{"formula": "Ru(acac)2(CO)2* ⟶ Ru(acac)2(CO)* + CO* over Ru(10-15) at a precoverage of 5.9 O nm⁻²", "case": "1.69 nm² cell, acac: acetylacetonate", "xc": "harmonic transition-state theory on rev-vdW-DF2", "remark": "this method missed its lab check on clean surfaces' barriers; the layer rearranges into a higher form than its reference, and a lower one may exist; the search may have missed a lower arrangement of the layer; may be too fast, as any rise to the separated fragments isn't counted", "log₁₀ of the forward rate constant kf (s⁻¹) at 200 °C": 11.9, "log₁₀ of the forward rate constant kf (s⁻¹) at 300 °C": 12.1, "log₁₀ of the forward rate constant kf (s⁻¹) at 400 °C": 12.3}
{"formula": "the reaction Rh(CH2CHCH2)(CO)2* + O* → Rh(CH2CHCH)(CO)2* + OH* on Rh(100)", "xc": "harmonic transition-state theory on rev-vdW-DF2", "remark": "this method missed its lab check on barriers", "log10 of the forward reaction rate per site in s⁻¹ at unit coverages and 200 °C": 4.9, "log10 of the forward reaction rate per site in s⁻¹ at unit coverages and 300 °C": 6.3, "log10 of the forward reaction rate per site in s⁻¹ at unit coverages and 400 °C": 7.2, "log10 of the backward rate constant in site⁻¹ s⁻¹ at 300 °C and unit coverages": 3.8}
{"formula": "reaction Si3H8* → SiH3SiH2* + SiH3* on Si-terminated IrSi(011) (axes b < a < c) precovered with 4.4 PF3 per nm²", "case": "simulation cell of 1.57 nm² in the surface plane", "xc": "harmonic transition-state theory on r²SCAN+rVV10//rev-vdW-DF2", "remark": "the same calculation in rev-vdW-DF2 missed its lab check on clean surfaces' barriers; further bonds break past the saddle", "log₁₀ of the forward rate constant kf (s⁻¹) at 200 °C": -5.8, "log₁₀ of the forward rate constant kf (s⁻¹) at 300 °C": -3.1, "log₁₀ of the forward rate constant kf (s⁻¹) at 400 °C": -1.1, "log10 of the reactive sticking probability at 300 °C, assuming no blocking by the layer": -16.4}
{"formula": "the reaction Al(C2H5)* → Al* + C2H5* on Al-terminated NiAl(100)", "xc": "harmonic transition-state theory on rev-vdW-DF2", "remark": "this method missed its lab check on barriers; the barrier may be too low, as DFT didn't follow the whole path", "log₁₀ of the forward rate constant kf (s⁻¹) at 200 °C": 5.4, "log₁₀ of the forward rate constant kf (s⁻¹) at 300 °C": 6.5, "log₁₀ of the forward rate constant kf (s⁻¹) at 400 °C": 7.3, "log10 of the backward rate constant in site⁻¹ s⁻¹ at 300 °C and unit coverages": 4.3}
{"formula": "the reaction MoOCl4* + H* → MoOCl3* + HCl* on Si-terminated Mo3Si(110) precovered with 14.8 H per nm²", "case": "1.35 nm² cell", "xc": "harmonic transition-state theory on rev-vdW-DF2", "remark": "this method missed its lab check on clean surfaces' barriers; the layer rearranges into a higher form than its reference, and a lower one may exist; it may split as it lands; the barrier may be too high, as the path starts above the reactants' lowest state; the barrier may be too low, as DFT didn't follow the whole path; may be too fast, as any rise to the separated fragments isn't counted", "log10 of the forward reaction rate per site in s⁻¹ at unit coverages and 200 °C": -6.3, "log10 of the forward reaction rate per site in s⁻¹ at unit coverages and 300 °C": -2.8, "log10 of the forward reaction rate per site in s⁻¹ at unit coverages and 400 °C": -0.3}
{"formula": "SiH(CH3)3(a) → SiH(CH3)2(a) + CH3(a) on bromine-precovered molybdenum (110) at 5.3 Br nm⁻²", "case": "simulation cell of 1.12 nm² in the surface plane", "xc": "harmonic transition-state theory on rev-vdW-DF2", "remark": "this method missed its lab check on clean surfaces' barriers; the layer rearranges into a higher form than its reference, and a lower one may exist; only an estimate, as no saddle converged; may be too fast, as any rise to the separated fragments isn't counted", "log₁₀ of the forward rate constant kf (s⁻¹) at 200 °C": 4.6, "log₁₀ of the forward rate constant kf (s⁻¹) at 300 °C": 5.7, "log₁₀ of the forward rate constant kf (s⁻¹) at 400 °C": 6.5}
{"formula": "the reaction CH3N* → CH2N* + H* on Pt(111)", "xc": "harmonic transition-state theory on rev-vdW-DF2", "remark": "this method missed its lab check on barriers", "log₁₀ of the forward rate constant kf (s⁻¹) at 200 °C": 1.9, "log₁₀ of the forward rate constant kf (s⁻¹) at 300 °C": 3.9, "log₁₀ of the forward rate constant kf (s⁻¹) at 400 °C": 5.3, "log10 of the backward rate constant in site⁻¹ s⁻¹ at 300 °C and unit coverages": 4.7}
{"formula": "step HfBr* + H* → Hf* + HBr* on Si-terminated HfSi(210) with axes ordered b < c < a", "xc": "harmonic transition-state theory on RPBE//rev-vdW-DF2", "remark": "no saddle, and the path may rise further", "log10 of the forward reaction rate per site in s⁻¹ at unit coverages and 200 °C": -11.8, "log10 of the forward reaction rate per site in s⁻¹ at unit coverages and 300 °C": -7.3, "log10 of the forward reaction rate per site in s⁻¹ at unit coverages and 400 °C": -4.0, "log10 of the backward rate constant in site⁻¹ s⁻¹ at 300 °C and unit coverages": 12.7}
{"formula": "decomposition of surface-bound AlH(CH3)2 to surface-bound Al(CH3)2 and H on Al-terminated RuAl(100) bearing a Cp precoverage of 3.1 per nm²", "case": "simulation cell of 1.61 nm² in the surface plane", "xc": "harmonic transition-state theory on optB88-vdW//rev-vdW-DF2", "remark": "the same calculation in rev-vdW-DF2 missed its lab check on clean surfaces' barriers; an adsorbed state may be short-lived", "log₁₀ of the forward rate constant kf (s⁻¹) at 200 °C": 1.1, "log₁₀ of the forward rate constant kf (s⁻¹) at 300 °C": 3.0, "log₁₀ of the forward rate constant kf (s⁻¹) at 400 °C": 4.3, "log10 of the backward rate constant in site⁻¹ s⁻¹ at 300 °C and unit coverages": 2.6}
{"formula": "Ir(CH2CHCH2)3* → Ir(CH2CHCH2)2(CH2CCH2)* + H* on Ir(211) already carrying 2.2 × 10¹⁴ CH2CHCH2/cm²", "case": "simulation cell of 1.82 nm² in the surface plane", "xc": "harmonic transition-state theory on r²SCAN+rVV10//rev-vdW-DF2", "remark": "the same calculation in rev-vdW-DF2 missed its lab check on clean surfaces' barriers; may be too fast, as any rise to the separated fragments isn't counted", "log₁₀ of the forward rate constant kf (s⁻¹) at 200 °C": 4.0, "log₁₀ of the forward rate constant kf (s⁻¹) at 300 °C": 5.6, "log₁₀ of the forward rate constant kf (s⁻¹) at 400 °C": 6.7, "log10 of the reactive sticking probability at 300 °C, assuming no blocking by the layer": 0.0}
{"formula": "SiH3Cl* dissociation to SiH2Cl* and H* on the Co/Si-terminated CoSi(100) surface at a preadsorbed Cl coverage of 8.5 nm⁻²", "case": "simulation cell of 1.17 nm² in the surface plane", "xc": "harmonic transition-state theory on RPBE//rev-vdW-DF2", "remark": "the surface itself rearranges; an adsorbed state may be short-lived; the reactant is unbound in this method, so this means little", "log₁₀ of the forward rate constant kf (s⁻¹) at 200 °C": -9.2, "log₁₀ of the forward rate constant kf (s⁻¹) at 300 °C": -5.7, "log₁₀ of the forward rate constant kf (s⁻¹) at 400 °C": -3.3}
{"formula": "reaction ZrCp2Cl2* → Zr(cyclo[CCHCHCHCH])CpCl2* + H* on Al-terminated D023-ZrAl3(110)", "xc": "harmonic transition-state theory on RPBE//rev-vdW-DF2", "log₁₀ of the forward rate constant kf (s⁻¹) at 200 °C": 1.9, "log₁₀ of the forward rate constant kf (s⁻¹) at 300 °C": 3.7, "log₁₀ of the forward rate constant kf (s⁻¹) at 400 °C": 5.0, "log10 of the backward rate constant in site⁻¹ s⁻¹ at 300 °C and unit coverages": 6.8, "log10 of the probability of reaction per surface impingement from the gas at 300 °C": -14.0}